DFT results

Nb$_2$AgRuIr$_2$Cu$_2$ in Pmmm, SL with (m, n) = (1, 1)
functional: mBEEF
calculated band gap: 0.00 eV

chromium sulfide chloride (CrSCl), two-dimensional (2D) nanosheet
functional: TM
total magnetic moment per atom: 1.00 μB/atom